Formula  Method  Remark  Result
monoclinic Mg₃P₂O₈ (011) covered by hexagonal Ti₂AlC (0001)  r2SCAN+rVV10  -  shortest distance across 2.12 Å; interface dipole 0.665 eV
rhombohedral AlF₃ (011̄2) covered by cubic SrSe (100)  r2SCAN+rVV10  -  work of separation 0.398 J/m²; shortest distance across 2.46 Å; interface dipole -1.64 eV
Fm-3m LaS(100) on P4/nmm LaCuOSe(102)  r2SCAN+rVV10 with HSE06 band edges  this method failed a lab check: a barrier's change between two metals on one substrate  electron barrier 0.604 eV; hole barrier 2.02 eV
orthorhombic Rb₂PtS₂ (011) covered by fluorite-type PtIn₂ (110)  r2SCAN+rVV10  this method failed a lab check: work of separation  work of separation 0.446 J/m²